First-principles data

When MgO16Sr8V3 [C2/m] (element: O) is calculated with r2SCAN+U, the O vacancy formation energy E_vac at the surface is 3.52 eV.